Calculated properties

* Pb2Sn2TeSSe2 in Cm, 1 + 1 superlattice: GLLB-SC average electron effective mass 0.23 m_0
* AgBr₂K in P4/mmm, #123, 1 + 1 superlattice: PET-OMat-S+D3(BJ) (machine-learned potential) formation energy -1.2 eV per atom
* Al₂CoCuRu in Pmn2₁, #31, 2 + 2 superlattice: HSE06 (remark: doubtful: it includes the strain energy of another functional's geometry) formation energy -0.4 eV per atom
* CrFeCoRu in I-4m2, 1 + 1 superlattice: MACE-MPA-0 (machine-learned potential) V/N 12 Å3/atom